Simulation summary

Compound	System	Theory	Remark	Result
amorphous gallium-zinc oxide (1:5 Ga:Zn)	Zn atom (bonded to 4 O; 3.79 Å from the defect) at interstitial H (charge -1; as H on metal; nearest metals Zn at 1.7 Å, Ga at 1.8 Å, Zn at 2.2 Å, Zn at 3.0 Å and Zn at 3.1 Å)	LAK on r2SCAN geometries	such values missed their lab check; a learned potential made the glass; usually not the lowest form at this charge	⁶⁷Zn NMR quadrupolar coupling parameter C_Q -15.1 MHz
amorphous In-Zn oxide (In:Zn = 1:2)	Zn atom (bonded to 4 O at 1.94 to 2.07 Å), defect-free, quenched sample 7	r2SCAN meta-GGA	such values missed their lab check; a learned potential made the glass	⁶⁷Zn NMR quadrupolar coupling parameter C_Q 12.5 MHz; electric field gradient asymmetry parameter 0.70
amorphous multicomponent oxide with In, Ga and Zn cations in a mole ratio of 1:4:1	Zn atom (bonded to 4 O at 1.91 to 2.20 Å), defect-free, melt-quenched sample 4	r2SCAN meta-GGA	such values missed their lab check; a learned potential made the glass	⁶⁷Zn NMR quadrupolar coupling parameter C_Q 31.7 MHz; electric field gradient asymmetry parameter 0.78
amorphous multicomponent oxide with In, Ga and Zn cations in a mole ratio of 1:1:4	Zn atom (neighbours O at 2.00, 2.02 and 2.03 Å; H at 1.64 Å; nearest metal Zn at 2.86 Å; 1.64 Å from the defect) at interstitial H (charge -1; as H on metal; nearest metals Zn at 1.6 Å, Zn at 1.8 Å, Zn at 2.7 Å, Zn at 3.0 Å and Ga at 3.1 Å)	HSE06 on r2SCAN geometries	such values missed their lab check; a learned potential made the glass; usually not the lowest form at this charge	⁶⁷Zn NMR quadrupolar coupling parameter C_Q -19.4 MHz; electric field gradient asymmetry parameter 0.31
amorphous In-Zn oxide (In:Zn = 1:5)	Zn atom (bonded to 4 O; 2.66 Å from the defect) at an O vacancy holding one H (charge -1; as H on metal; the missing O was bonded to 2 In and 2 Zn; nearest metals Zn at 1.8 Å, In at 2.3 Å, In at 2.4 Å, Zn at 2.7 Å and Zn at 3.6 Å)	r2SCAN meta-GGA	such values missed their lab check; a learned potential made the glass; it may ionize in a larger cell; metals trap two of the electrons, and in HSE06 such forms are almost never as stable as charge +1; the sign means little, as η is near 1	⁶⁷Zn NMR quadrupolar coupling parameter C_Q 27.6 MHz; electric field gradient asymmetry parameter 0.90
amorphous In-Ga-Zn oxide (In:Ga:Zn = 3:1:2)	Zn atom (bonded to 3 O and 1 H; to 4 O without the defect; 1.88 Å from the defect) at an O vacancy holding one H (charge +1; as H on metal; the missing O was bonded to 1 In and 2 Zn; nearest metals Zn at 1.9 Å, Zn at 2.0 Å, In at 2.1 Å, In at 3.3 Å and Ga at 3.4 Å)	r2SCAN meta-GGA	such values missed their lab check; a learned potential made the glass; the sign means little, as η is near 1	⁶⁷Zn NMR quadrupolar coupling parameter C_Q 20.9 MHz; electric field gradient asymmetry parameter 0.90
amorphous gallium-zinc oxide (1:2 Ga:Zn)	Zn atom (bonded to 3 O; to 4 O without the defect; 2.07 Å from the defect) at an O vacancy (charge 0; the missing O was bonded to 1 Ga and 2 Zn; nearest metals Ga at 1.5 Å, Zn at 1.5 Å, Zn at 2.1 Å, Ga at 3.2 Å and Zn at 3.4 Å)	LAK on r2SCAN geometries	such values missed their lab check; a learned potential made the glass	⁶⁷Zn NMR quadrupolar coupling parameter C_Q 26.3 MHz
amorphous In-Zn oxide (In:Zn = 1:1)	Zn atom (bonded to 4 O; 3.88 Å from the defect) at an O vacancy holding two H (charge 0; as two H on metals; the missing O was bonded to 3 In and 1 Zn; nearest metals Zn at 1.9 Å, In at 2.1 Å, In at 2.2 Å, In at 2.8 Å and In at 3.0 Å)	HSE06 on r2SCAN geometries	such values missed their lab check; a learned potential made the glass	⁶⁷Zn NMR quadrupolar coupling parameter C_Q 12.8 MHz
amorphous multicomponent oxide with In, Ga and Zn cations in a mole ratio of 2:1:3	Zn atom (bonded to 4 O; 3.80 Å from the defect) at two interstitial H from a split H2 (charge 0; as one H on metal and a hydroxyl; the metals nearest to either H are Zn at 1.7 Å, Zn at 1.8 Å, Zn at 2.2 Å, In at 2.6 Å and In at 2.8 Å)	LAK on r2SCAN geometries	such values missed their lab check; a learned potential made the glass	⁶⁷Zn NMR quadrupolar coupling parameter C_Q 24.1 MHz
InGaZnO$_4$ (amorphous, low density, 5.24 g/cm³)	Zn atom (bonded to 4 O; 3.02 Å from the defect) at an O vacancy holding two H (charge 0; as two H on metals; the missing O was bonded to 1 In, 1 Ga and 1 Zn; nearest metals Ga at 1.7 Å, Zn at 2.0 Å, In at 2.6 Å, Zn at 3.0 Å and In at 3.6 Å)	HSE06 on r2SCAN geometries	such values missed their lab check; a learned potential made the glass; includes a lasting rearrangement of the glass	⁶⁷Zn NMR quadrupolar coupling parameter C_Q 27.3 MHz
amorphous indium-zinc oxide (1:3 In:Zn)	Zn atom (bonded to 5 O; 3.69 Å from the defect) at an O vacancy (charge 0; the missing O was bonded to 1 In and 3 Zn; nearest metals In at 1.7 Å, Zn at 1.8 Å, Zn at 2.1 Å, Zn at 2.5 Å and In at 3.3 Å)	HSE06 on r2SCAN geometries	such values missed their lab check; a learned potential made the glass; it may ionize in a larger cell	⁶⁷Zn NMR quadrupolar coupling parameter C_Q 11.5 MHz
amorphous In-Zn oxide (In:Zn = 2:1)	Zn atom (bonded to 4 O at 1.97 to 2.05 Å), defect-free, quenched sample 4	HSE06 on r2SCAN geometries	such values missed their lab check; a learned potential made the glass; the sign means little, as η is near 1	⁶⁷Zn NMR quadrupolar coupling parameter C_Q 14.2 MHz